Computed values

HSE06 hybrid DFT run on baddeleyite (ZrO₂), oxygen-site selenium, charge +3, spin 1/2, on the O site with 3 Zr at a mean 2.09 Å, about C1 symmetry, nucleus: O with 4 Zr at 2.11 to 2.33 Å, 3.07 Å from the atom with the most spin (remark: this charge is never the stable one) finished: isotropic ¹⁷O hyperfine coupling a = -4.41 MHz, axial ¹⁷O hyperfine coupling b (A∥ = a + 2b) = -2.24 MHz, quadrupole coupling eQVzz/h of ¹⁷O = -0.94 MHz, field-gradient asymmetry η = 0.21, net spin on the atom (in its Voronoi cell) = 0.017 electrons, net s spin on the atom (in its PAW sphere) = 0.001 electrons
DD-PBE0 on HSE06 geometries run on ZrHfO₄ (space group Pc, #7), pair made of oxygen-site fluorine and oxygen-site carbon, polar orthorhombic phase, Hf and Zr in alternate (001) planes, charge -2, spin 1/2, on the O site with 1 Hf and 2 Zr at a mean 2.11 Å and the O site with 2 Hf and 2 Zr at a mean 2.19 Å, about C1 symmetry, nucleus: O with 2 Hf at 2.13 to 2.18 Å and 2 Zr at 2.14 to 2.18 Å, 2.18 Å from the atom with the most spin finished: isotropic ¹⁷O hyperfine coupling a = -2.00 MHz, axial ¹⁷O hyperfine coupling b (A∥ = a + 2b) = -6.67 MHz, quadrupole coupling eQVzz/h of ¹⁷O = -0.83 MHz, net spin on the atom (in its Voronoi cell) = 0.082 electrons